First-principles data

Formula & Space group & System & Method & Remark & Result \\
\hline
N_O in amorphous In-Ga oxide (In:Ga = 2:1) & - & site: O, original coordination: 4 In (2.08, 2.14, 2.15, 2.40 Å) & DFT-r2SCAN & a learned potential made the glass; not checked against measurements, and a related check on crystals missed; a single hole may be bound too weakly; one site in one model & effective correlation energy U 0.76 eV \\
MgO & Fm-3m & N on O's site, charge +1, spin 1, about D3d symmetry, nucleus: N with 6 Mg at 2.22 Å, part of the defect and with the most spin & DD-PBE0 on HSE06 geometries & - & isotropic ¹⁴N hyperfine coupling a 10.1 MHz; axial ¹⁴N hyperfine coupling b (A∥ = a + 2b) -19.4 MHz; quadrupole coupling eQVzz/h of ¹⁴N -7.54 MHz; net spin on the atom (in its Voronoi cell) 1.579 electrons \\
α-quartz silica & P3221 & defect pair of an oxygen interstitial and a substitutional phosphorus impurity at the silicon site (O_i–P_Si), lowest-energy configuration for each charge state & DFT-r2SCAN & not checked against measurements & relaxation volume (charge -1, Fermi level at the valence band top) 19.3 Å³; relaxation volume (charge -1, Fermi level at the conduction band bottom) 4.4 Å³; slope of the formation energy with tensile biaxial strain in the (001) plane (charge -1, Fermi level at the valence band top) -150 meV/%; slope of the formation energy with tensile strain under uniaxial stress along [100] (charge -1, Fermi level at the valence band top, minimum over orientations) -75 meV/%; slope of the formation energy with tensile strain under uniaxial stress along [100] (charge -1, Fermi level at the valence band top, maximum over orientations) -54 meV/% \\
an isolated pair of neutral Be atoms & - & lowest electronic state found, relative to the separate atoms & scalar-relativistic r²SCAN & not checked against measurements & interaction energy (0.25 Å apart) 328.8 eV; interaction energy (0.3 Å apart) 228.4 eV; interaction energy (0.35 Å apart) 162.8 eV; interaction energy (0.4 Å apart) 118.7 eV; interaction energy (0.45 Å apart) 88.50 eV; interaction energy (0.5 Å apart) 67.56 eV \\
cobalt & Fm-3m & substitutional iridium atom (IrCo) & RPBE & this method missed its lab check & isotropic principal value of the elastic dipole (positive if it expands the crystal) 5.3 eV \\
bare Cu(111) substrate & - & ordered monolayer of the alkyne C14H26 (R-C≡CH → RCC* + ½ H2, R = dodecyl) & BEEF-vdW on rev-vdW-DF2 geometries & not checked against measurements; a small difference, which magnifies errors & reaction energy per added molecule (on going from 3.64 to 4.55 per nm², negative if favourable) -1.1 eV; reaction energy per added molecule (on going from 4.55 to 5.21 per nm², negative if favourable) 0.2 eV \\
ruthenium & P63/mmc & phosphorus diffusing interstitially, along the [001] axis of maximum diffusivity & r²SCAN+rVV10 + harmonic transition-state theory on rescaled r²SCAN geometries and vibrations & not checked against measurements; the small cell strains the interstitial, raising its energy; the small cell strains the saddle, raising its energy; most of the impurity would be trapped at vacancies, so a measured diffusivity would be lower & log10 of the diffusivity in m²/s (100 °C) -19.0; log10 of the diffusivity in m²/s (400 °C) -13.4; log10 of the diffusivity in m²/s (800 °C) -10.8; activation energy of diffusion (Arrhenius slope at 400 °C) 0.93 eV; log10 of the diffusion prefactor D0 in m²/s (400 °C) -6.4 \\
amorphous MoO3 with 4.1 × 10¹⁴ OH/cm² (model of Mo native oxide) & - & reaction Ru(tmm)(CO)3 → Ru(tmm)(CO)2* + CO (Ru(tmm)(CO)3 = tricarbonyl(trimethylenemethane)ruthenium) at a full inhibitor layer of 3-hexyne (bound by hexyne + H* → C6H11*; 2.7 per nm²), 1.46 nm² supercell & r²SCAN+rVV10 & an unconfirmed saddle; one patch of a glass that a learned potential made & Bader charge of the reacting O atom at the transition state -0.88 e; Bader charge of the reacting Ru atom at the transition state 0.92 e; Bader charge of the reacting C atom at the transition state 1.16 e \\
gallium nitride & - & molybdenum interstitial defect (Mo_i), N↑ − N↓ equivalent to 2 μB at q = +4 and 3 μB at q = +3, higher-lying local minimum at q = +4 & HISS & an unsure charge correction; such values missed their lab check & emission width at 0 K (electron capture at charge +4) 0.49 eV \\
silicon & Fd-3m & Ta interstitial at the interstitial-type Frank partial dislocation, Burgers vector 1/3⟨111⟩, line along ⟨110⟩, fault plane (111), core structure: 5/7 ring, with every atom fourfold, one defect per 15.4 Å of line & HSE06 on r²SCAN geometries & the same calculation in r2SCAN missed its lab check & binding energy to the dislocation (positive if they attract, Fermi level 0.19 eV above the valence band) 1.28 eV; binding energy to the dislocation (positive if they attract, Fermi level 0.8 eV above the valence band) 1.57 eV \\
aluminum nitride & - & substitutional cobalt impurity at the aluminum site (CoAl), q = -1, S = 3/2, without phonon–carrier scattering, orientational average & HSE06 (partly with r²SCAN force constants) + T-matrix and Boltzmann transport & the same calculation in r2SCAN missed its lab check on dopants that give free carriers; the defect's scattering is probably a little low; leaves out scattering by the defect's spin or reorientation & threshold defect concentration (lowering the lattice thermal conductivity at 300 K by 10%) 5.6e+18 cm⁻³; threshold defect concentration (lowering the lattice thermal conductivity at 300 K by 50%) 1e+20 cm⁻³ \\
amorphous HfO2 with 6.7 OH/nm² & - & reaction O-H* + Hf(MeCp)2Me2 → O-Hf(MeCp)2Me* + CH4 (Hf(MeCp)2Me2 = dimethylbis(methylcyclopentadienyl)hafnium) at a full inhibitor layer of aniline (bound by aniline + OH* → C6H6N* + H2O; 4.2 per nm²), less one molecule per cell,, A = 1.19 nm², P = 10 Pa & transition-state theory on optB88-vdW//r²SCAN+rVV10 & not checked against measurements; a surface atom is drawn up, over an unknown barrier; an unconfirmed saddle; one patch of a glass that a learned potential made; with estimated vibrations & log10 of the net rate per site in s⁻¹, ignoring competing reactions (150 °C) -15.2; log10 of the net rate per site in s⁻¹, ignoring competing reactions (250 °C) -12.9; log10 of the net rate per site in s⁻¹, ignoring competing reactions (350 °C) -11.3 \\